Calculated properties

RuAsP (space group P2/m), neutral As vacancy, 24-atom cell, from the pure elements | PBEsol | E_form 3.39 eV
LaSnO2Br (space group Fmm2, no. 42) | HSE06 | volume 20.0 A^3/atom